First-principles data

When LaAl2Si2 (Fmmm) is calculated with mBEEF, the density of states within about 0.4 eV of the Fermi energy is 0.522 states/eV per atom.